formula	symmetry	case	theory	result	experimental value
HfLu2CaO6	No. 31	nonmagnetic calculation	r2SCAN	density 9.37 g/cc; cohesive energy of the solid 7.02 eV atom⁻¹	-
Fe2SiS4	Fd-3m	-	PBE	density 4.13 g/cc; ΔE vs. competing phases 239 meV/atom; cohesive energy of the solid 4.15 eV atom⁻¹; density of states at the Fermi energy 0.27 per eV per atom	-
Mn7K6Sb3O18	No. 2	-	r2SCAN+U	density 4.38 g/cc	-
Mg3BrCl5	No. 185	-	r2SCAN+rVV10	density 2.65 g/cc; ΔE vs. competing phases 4 meV/atom; cohesive energy of the solid 3.64 eV atom⁻¹	-
CsBiSiS4	P21/c	-	r2SCAN+rVV10	density 4.24 g/cc; ΔE vs. competing phases -30 meV/atom; cohesive energy of the solid 3.89 eV atom⁻¹	density 4.225 g/cm³ (monoclinic, 153 K, from X-ray cell)
AlB2-type BaGa2	P6/mmm	-	r2SCAN	density 5.31 g/cc; ΔE vs. competing phases -53 meV/atom; cohesive energy of the solid 3.15 eV atom⁻¹; density of states at the Fermi energy 0.61 per eV per atom	-
GaFeO3	No. 7	-	r2SCAN	density 5.55 g/cc; ΔE vs. competing phases 52 meV/atom; cohesive energy of the solid 5.04 eV atom⁻¹	GaFeO3 (orthorhombic, Pna21): density 5.53 g/cm³ (single crystal, X-ray density, Ga(2-x)Fe(x)O3 with x near 1, X-ray diffraction)
Sn2ScCsS6	No. 12	-	PBE	density 3.19 g/cc; ΔE vs. competing phases -28 meV/atom; cohesive energy of the solid 3.93 eV atom⁻¹	-
Na4EuSi2Se6	C2	-	PBE	density 3.81 g/cc; ΔE vs. competing phases -9 meV/atom; cohesive energy of the solid 3.48 eV atom⁻¹	Na4EuSi2Se6 (monoclinic): density 3.908 g/cm³ (single crystal, calculated from X-ray cell)
CuBaCsF5	No. 15	-	r2SCAN	density 4.07 g/cc; ΔE vs. competing phases 134 meV/atom; cohesive energy of the solid 4.29 eV atom⁻¹	-
CuLiGe	No. 63	-	PBEsol	density 5.68 g/cc; density of states at the Fermi energy 0.25 per eV per atom	-
Ni2La2SbP	No. 59	-	PBE	density 7.01 g/cc; ΔE vs. competing phases 13 meV/atom; cohesive energy of the solid 5.05 eV atom⁻¹; density of states at the Fermi energy 0.38 per eV per atom	-